Calculated properties

We ran LDA on r2SCAN+rVV10 geometries on (111)-oriented polar orthorhombic Hf0.5Zr0.5O2 (space group Pca2_1) between short-circuited (0001)-oriented ruthenium electrodes (6 cation planes thick, ordered alloy, hcp Ru strained to fit the film, abrupt single-domain model, polarization counted from cubic fluorite, polarized from bottom to top, with one added O atom in the bottom electrode, one per 45 Å², neutral cell) (remark: not checked against measurements) and found that its formation energy of the added O (relative to O2 at 0 K, uncorrected) is -0.01 eV.